DFT results

* Zr2BN in Cmcm: r²SCAN D<sub>calc</sub> 6.68 g/cc, energy relative to competing phases 45 meV atom⁻¹, cohesive energy E<sub>c</sub> 6.96 eV/atom, density of states at the Fermi energy 0.30 per eV per atom
* ThLa<sub>2</sub> in R-3m, treated as non-magnetic: r²SCAN+rVV10 formation energy 0.01 eV/atom